Computed values

MoF5⁺ + NH2 + 2e⁻ channel in electron ionization of gas-phase MoF5(NH2) by B2GP-PLYP-D3(BJ)//ωB97X-D3(BJ) (remark: not checked against measurements) → reaction threshold energy from thermochemistry at 0 K 12.30 eV
gas-phase dissociative electron attachment e⁻ + GaMeI2 → GaMeI + I⁻ by r²SCAN-D4//ωB97X-D3(BJ) (remark: not checked against measurements) → reaction threshold energy from thermochemistry at 0 K 0.04 eV
F atom elimination from WHF4 upon gas-phase electron capture to leave the WHF3⁻ anion by CCSD(T)//ωB97X-D3(BJ) (remark: not checked against measurements; a ground state's spin is unsure) → reaction threshold energy from thermochemistry at 0 K 3.34 eV
gas-phase dissociative electron attachment e⁻ + AlMe3(NH3) → AlMe3⁻ + NH3 by ωB97M-V//ωB97X-D3(BJ) (remark: not checked against measurements) → reaction threshold energy from thermochemistry at 0 K 1.16 eV